First-principles data

Crystal & Symmetry & Case & Theory & Bulk modulus [GPa] & expt. \\
\hline
Al$_{2}$NP & R3m, No. 160 & - & GGA-PBEsol & 113 & - \\
ScGaN2 & P3m1 & -1.5% biaxial strain in the (0001) plane & GGA-PBEsol & 169 & - \\
NNbTa & P3m1, No. 156 & - & r²SCAN & 269 & - \\
Al & Fm-3m & - & GGA-PBEsol & 82 & bulk modulus = 70 GPa \\
CdO$_{3}$Zn$_{2}$ & I-4m2, No. 119 & - & PET-OMAD-S (machine-learned potential) & 129 & - \\
CdSr & Pm-3m, No. 221 & - & GGA-PBE & 25 & - \\
IrMoPtW & Pmm2, No. 25 & - & PET-OMat-S (machine-learned potential) & 287 & - \\
LaPb$_{2}$Sn & P4/mmm, No. 123 & - & DFT-LDA & 63 & - \\
F$_{3}$IRb$_{4}$ & Pm-3m, No. 221 & - & PET-OMAD-S (machine-learned potential) & 16 & - \\
RuSe2 & Pnnm & - & PET-OMAD-S (machine-learned potential) & 134 & - \\
AsBa$_{2}$Mg$_{4}$Sb$_{3}$ & Cm, No. 8 & - & PET-OMAD-S (machine-learned potential) & 39 & - \\
ruarsite (AsRuS) & - & - & PET-OMAD-S (machine-learned potential) & 156 & - \\